Calculated properties

Crystal  Symmetry  Theory  Mixing energy relative to Al2PAs and Al2NAs in the P3m1 structure [meV atom⁻¹]
Al6PN2As3  P31m  r²SCAN  -32.10